MACE-MPA-0 (machine-learned potential) run on TaPt2 in Immm, no. 71, at 12 GPa finished: lowest optical phonon at the zone centre (negative if imaginary) = 101.0 cm⁻¹
HSE06 run on W in Pm-3n, no. 223, -0.5% uniaxial strain along [110] finished: lowest optical phonon at the zone centre (negative if imaginary) = 99.76 cm⁻¹
r2SCAN run on CrNi3 in Pm-3m, no. 221, on the lattice of CrIr3 (remark: doubtful: the cells may be in different spin or electronic states, so their differences needn't come from the stated change) finished: lowest optical phonon at the zone centre (negative if imaginary) = 128.3 cm⁻¹
r2SCAN run on Na2CdSnS4 in I-4, no. 82 finished: lowest optical phonon at the zone centre (negative if imaginary) = 73.09 cm⁻¹, mean electronic relative permittivity = 4.150, long-wavelength refractive index (mean over directions) = 2.037, birefringence (extraordinary less ordinary index) = 0.033
PET-OMAD-S (machine-learned potential) run on La2Pd2GeAs in P-6m2, at 2 GPa finished: lowest optical phonon at the zone centre (negative if imaginary) = -49.61 cm⁻¹
PBEsol run on B3P2Sb in P-4m2, no. 115 finished: lowest optical phonon at the zone centre (negative if imaginary) = 100.5 cm⁻¹
r2SCAN run on Mo2GaC MAX phase in P63/mmc finished: lowest optical phonon at the zone centre (negative if imaginary) = 80.73 cm⁻¹
PET-OMAD-S (machine-learned potential) run on AgSnF6 in P-1, +3% biaxial strain in the (001) plane finished: lowest optical phonon at the zone centre (negative if imaginary) = 66.28 cm⁻¹
r2SCAN run on Ga2AlPAs2 in I-4m2, no. 119, at 2 GPa finished: lowest optical phonon at the zone centre (negative if imaginary) = 82.04 cm⁻¹, mean lattice thermal conductivity at 300 K = 46.93 W/(m K), lattice thermal conductivity across the c axis at 300 K = 52.11 W/(m K), mean lattice thermal conductivity at 300 K with a single isotope of each element = 48.24 W/(m K)
PBEsol run on B2 RhIn, -1.6% biaxial strain in the (110) plane finished: lowest optical phonon at the zone centre (negative if imaginary) = 169.7 cm⁻¹
LDA run on GeSb2Se4 in R-3m, no. 166, -1.5% uniaxial strain along [0001] finished: lowest optical phonon at the zone centre (negative if imaginary) = 45.89 cm⁻¹
r2SCAN run on HfNbFe in Imma, no. 74, on the lattice of TaNbFe finished: lowest optical phonon at the zone centre (negative if imaginary) = 61.85 cm⁻¹